[the study of doping limits (r2SCAN, against HSE06's band edges)] RaSe₄Tm₂ (Pnma): p-type Fermi-level pinning energy above the valence-band maximum = -0.52 eV, n-type doping limit below the conduction band minimum = -0.92 eV, higher of the two doping limits, each measured into the gap from its band edge = -0.52 eV
[r²SCAN] CNd₅Se₄(1 0 1̄) surface (C2/m): molecular NH₃ adsorption energy (DFT, r2SCAN) = -0.88 eV
[r²SCAN] Al₂InO₆Y (Pmc2₁): calculated E_gap = 3.94 eV
[r²SCAN] PtTe (R3̄m): calculated density = 11.34 g/cm3, E_hull (compound itself excluded from the hull) = -12 meV atom⁻¹, crystal binding energy relative to isolated atoms = 4.36 eV atom⁻¹, DOS(EF) = 0.45 per eV per atom